Simulation summary

compound, symmetry, case, functional, remark, result
rock salt Al0.75Sc0.25N with Zn on 8.33% of the cation sites and Hf on 8.33% of the cation sites, -, "stress-free, one quasi-random Al28Sc12Hf4Zn4N48 cell", HSE06 on r²SCAN+rVV10 geometries, not checked against measurements, "VBO vs. wurtzite phase, anion-site alignment 1.00 eV; LUMO level relative to the wurtzite phase's LUMO, aligned at the anions -0.55 eV"
Si0.5Ge0.5(100)-(2×1):H with one H per dimer atom, -, "Cl atom (in Cl3In; bonded to In, and to Si of the surface) of reacted InCl3 (inserted into a surface Ge-Si bond), coverage 0.82 per nm²", HSE06 ΔSCF on r²SCAN+rVV10 geometries, "its lab check passed, but had no case like this; one random arrangement of the alloy; other products may be lower", "Cl 2p3/2 core-level binding energy (CLBE, from the surface's pre-adsorption vacuum level, aligned to one measured peak) 204.34 eV"
GaP, -, "vacancy–Mg defect pair (V(P)–Mg(Ga)), charge -3, spin 1/2, about Cs symmetry, nucleus: Ga with 4 P at 2.35 to 2.38 Å, 4.17 Å from the atom with the most spin, mean of 2 alike", DD-PBE0 on HSE06 geometries, the isotropic part lacks core polarization, isotropic hyperfine parameter a(⁶⁹Ga) 130 MHz; axial hyperfine coupling constant b of ⁶⁹Ga (with A∥ = a + 2b) 6.17 MHz
Ta2N, "P-31m, No. 162", "Sc diffusion by exchange with a vacancy, on Ta's site, paired with a vacancy of Ta", optB86b-vdW on r²SCAN geometries, not checked against measurements; activation energies built on it missed their lab check, "migration energy in the (001) plane 3.63 eV; upper bound on the 3D migration barrier 4.27 eV; maximum saddle-point energy of the dopant-moving jumps, with the lowest dopant–vacancy pair as zero 2.60 eV"
α-MoTe2, -, "Mo-site Fe (Fe(Mo)), with the pure elements as reservoirs", rev-vdW-DF2 with HSE06 band edges, not checked against measurements, ΔH_f (E_F = E_VBM + E_g/2) 1.55 eV; most stable charge state with the Fermi level at midgap 0.00 e
aqueous protolytic equilibrium [La(NO3)(H2O)7]²⁺ ⇄ [La(NO3)(OH)(H2O)6]⁺ + H⁺, -, "ligand, in any protonation state: nitrate", PBE0-D3(BJ)/SMD//B3LYP-D4 with 12 explicit outer waters, the same calculation in ωB97M-V/SMD missed its lab check; the method's mean absolute error on like measurements is 2.2 log units, "dissociation constant (pKa, 25 °C) 10.4"
β-Si3N4, -, "Si–C defect pair (Si(N)–C(N)), charge -1, spin 1/2, on the N site with 3 Si at a mean 1.73 Å and the N site with 3 Si at a mean 1.73 Å, about C1 symmetry", HSE06, this charge is never the stable one, integrated spin density summed over all C sites 0.08 electrons; integrated spin density summed over all N sites 0.27 electrons; integrated spin density summed over all Si sites 0.64 electrons
antipolar orthorhombic (Pbca) ZrO2 with Ga on 12.5% of the cation sites and compensating vacancies on 3.12% of the O sites, -, "clamped to the polar phase's (001) plane at -2% biaxial strain, in its own lowest orientation, one quasi-random Zr28Ga4O62 cell", LDA, not checked against measurements, short lattice constant of the pseudocubic cell 4.902 Å; intermediate pseudocubic lattice constant 5.087 Å; longest edge of the pseudocubic cell 5.167 Å
Mo3Si, "Pm-3n, No. 223", "Si-site Ca (Ca(Si)), rich limits set by the pure elements or spontaneous vacancies, ignoring other compounds", RPBE on r²SCAN geometries, not checked against measurements, "solution energy of Ca under Mo-rich conditions, relative to bulk Ca 3.93 eV; solution energy of Ca under Si-rich conditions, relative to bulk Ca 5.16 eV"
bare GaAs(110), -, "etch step *AsH2 + *AsH → *As + AsH3(g) (AsH3 forming from AsH2 and a neighbouring AsH; once the site has reacted with 3 HF), 1.35 nm² cell", HSE06-D3(BJ)//r²SCAN+rVV10, not checked against measurements; other bonds change too; the initial surface may have a lower form; the reference surface relaxed to a lower form, "reaction energy (to the separated products, at the best site found) 1.29 eV"
single Al atom adsorbed at the B step edge (triangular microfacet) of Pt(111), -, -, RPBE, the same calculation in r2SCAN+rVV10 missed its lab check on barriers; the program warned about an electronic state, "step-edge crossing barrier for a downward hop, referenced to the adatom at the upper edge 0.363 eV; E_a for step descent by exchange (initial state at the upper step edge) 0.302 eV; Ehrlich–Schwoebel barrier for exchange (step-descent saddle energy minus terrace saddle energy) 0.119 eV"
amorphous In2O3 (a-In2O3), -, "O atom (bonded to 3 In at 2.01 to 2.11 Å), defect-free, quenched sample 7", r2SCAN, such values missed their lab check; a learned potential made the glass, ¹⁷O quadrupole coupling constant (C_Q) 5.12 MHz; quadrupole asymmetry parameter η 0.34
a 4-atom Mg cluster on monolayer 1T-PtSe2, -, unreacted with the surface, HSE06+D3(BJ)//r²SCAN+rVV10, the same calculation in r2SCAN+rVV10 missed its lab check; rests on an intact structure that is metastable against reacting with the surface; the program warned about an electronic state; the flat form isn't level, "total energy difference, heaped or upright configuration minus flat-lying configuration 0.22 eV"
non-crystalline Ga-Zn oxide of metal composition Ga:Zn = 1:5, -, "H atom (neighbours Zn at 1.61 Å (which has 3 O), Zn at 1.64 Å (3 O); nearest O at 2.53 and 2.78 Å) at an O vacancy holding two H (charge 0; as two H on metals; the missing O was bonded to 4 Zn; nearest metals Zn at 1.6 Å, Zn at 2.1 Å, Zn at 2.1 Å, Zn at 2.7 Å and Zn at 3.5 Å)", HSE06 on r²SCAN geometries, "such values missed their lab check, which had only other elements; a learned potential made the glass; includes a lasting rearrangement of the glass", ²H NMR quadrupolar coupling parameter C_Q 0.089 MHz; quadrupole asymmetry parameter η 0.24
(CH3)2NNH2(ads) on Ru(0001) precovered with cyclopentadienyl (Cp) groups at 1.9 per nm², -, 1.59 nm² cell, rev-vdW-DF2, this method missed its lab check on clean surfaces, adsorption energy E_ads (negative = bound) -1.28 eV
wurtzite AlN, P63mc, "Y on Al's site next to a vacancy of Al, charge 0, spin 3/2, about Cs symmetry, nucleus: Al with 4 N at 1.82 to 1.89 Å, 3.19 Å from the atom with the most spin, mean of 2 alike", DD-PBE0 on HSE06 geometries, -, ²⁷Al quadrupolar coupling constant 4.30 MHz; integrated spin magnetization in the atom's Voronoi volume 0.001 electrons
elementary step Ir(CH2CHCH2)3* → Ir(CH2CHCH2)2(CH2CHCH)* + H* on CH2CHCH2-covered Ir(111) with 3.1 preadsorbed CH2CHCH2 per nm², -, 1.61 nm² cell, harmonic transition-state theory on RPBE//rev-vdW-DF2, "the barrier may be far too high, as the path may not begin at the reactant's lowest pose; any barrier to entering the layer is left out; may be too fast, as any rise to the separated fragments isn't counted", "log10 of the reactive uptake coefficient at 300 °C, excluding site blocking by the layer -25.0"
amorphous In-Ga-Zn oxide (In:Ga:Zn = 1:4:1), -, "O atom (neighbours Ga at 1.81 Å (which has 4 O), Zn at 1.99 Å (4 O), In at 2.26 Å (5 O); 2.53 Å from the defect) at an O vacancy holding two H (charge 0; as two H on metals; the missing O was bonded to 1 In, 1 Ga and 1 Zn; nearest metals Zn at 2.1 Å, Ga at 2.2 Å, In at 2.6 Å, Ga at 2.8 Å and Zn at 3.1 Å)", LAK on r²SCAN geometries, such values missed their lab check; a learned potential made the glass, ¹⁷O quadrupole coupling constant (C_Q) 3.53 MHz; quadrupole asymmetry parameter η 0.53
an O vacancy near the interface of amorphous Al2O3 on ZnO(11-20), -, "2.3 Å into the amorphous Al2O3 from interface 2, at a site bonded to 3 Al", TASK, one site in one model; a nearby site is lower; a lower state of another sort isn't counted; not converged with the cell's size; a lower structure may be missing; the same calculation in HSE06 missed its lab check, effective correlation energy U_eff at charge state +1 1.24 eV
"NH2/H-terminated Si(100)-(2×1) (one of each per dimer, all NH2 on the same side of the dimer row)", -, "band of the rock of CH3 bonded to Si (mixed with the antisymmetric Si-C stretch of CH3 bonded to Si; the 2nd highest in wavenumber of 3 such; 2 modes per cell) at the reacting site after the step N-H* + SiMe3(NMe2) → N-SiMe3* + HNMe2, 1.2 nm² cell", r²SCAN+rVV10, the product may have lower forms, intensity-weighted centroid of the harmonic frequencies 758 cm⁻¹; harmonic frequency ω of the deuterated analog (D for H) 622 cm⁻¹
otherwise bare InN(10-10), -, "reaction Al(CH3)3(g) + NH2* → NH(Al(CH3)2)* + CH4(g) (exchange with a surface group; the two bonds swap partners) at a surface In atom, a neighbouring N bears H, 1.61 nm² cell", transition-state theory on RPBE//r²SCAN+rVV10, not checked against measurements; the surface rearranged as it relaxed, "base-10 logarithm of the per-site rate (s⁻¹, per free site) of barrier crossing from the gas at 1 Torr and 700 °C -1.6; log k (base 10, s⁻¹) referenced to the adsorbed state, T = 400 °C 3.2; log k (base 10, s⁻¹) referenced to the adsorbed state, T = 550 °C 5.0; log k (base 10, s⁻¹) referenced to the adsorbed state, T = 700 °C 6.3"
monoclinic HfO2, "P2_1/c, No. 14", "Zr–Sc defect pair (Zr(Hf)–Sc(Hf)), charge +1, spin 1, about C1 symmetry, nucleus: O with 3 Hf at 2.04 to 2.20 Å, 4.03 Å from the atom with the most spin", HSE06, -, p-projected spin magnetization within the atom's PAW sphere 0.091 electrons
Ge(100)-(2×1):H with one H per dimer atom, -, "etch step (*Ge)2(*GeH)Ge• + CF3I(g) → (*Ge)2(*GeH)GeI + CF3(g) (the dangling bond taking I from CF3I), 1.28 nm² cell", r²SCAN+rVV10, "its k-points omit Γ, so the gap may be too wide", "slab HOMO energy vs. vacuum before the reaction step -4.93 eV; position of the slab's lowest empty level prior to reaction, with the vacuum level set to zero -4.20 eV; position of the slab's highest occupied electronic level after the step and loss of any gaseous product (vacuum level set to zero) -5.19 eV; E_LUMO − E_vac of the slab (after the step, any gaseous product desorbed) -3.80 eV"
baddeleyite (ZrO2), -, "Zr-site Os (Os(Zr)), charge +2, spin 1, about C1 symmetry, nucleus: Zr with 7 O at 2.04 to 2.27 Å, 3.46 Å from the atom with the most spin", PBEsol on HSE06 geometries, not checked against measurements, C_Q(⁹¹Zr) -27.5 MHz